First-principles data

monocalcium silicate-walstromite, Li_Ca, 2i position, fractional coordinates 0.41, 0.77, 0.35 by r²SCAN with HSE06 band edges => emission width at 300 K (electron capture at charge 0) 0.79 eV